Simulation summary

We ran PBE0-D3(BJ) on gaseous Ru(acnac)3 (acnac: 4-methylamino-3-penten-2-onato) and found that its shortest center-to-ligand Ru-N distance is 2.026 Å, its max. Ru-N bond length (central atom to ligand) is 2.080 Å, its shortest center-to-ligand Ru-O distance is 1.997 Å, its max. Ru-O bond length (central atom to ligand) is 2.017 Å, its IAO charge on the central Ru is 1.13 e and its central-atom Ru charge from Bader charge analysis is 1.56 e.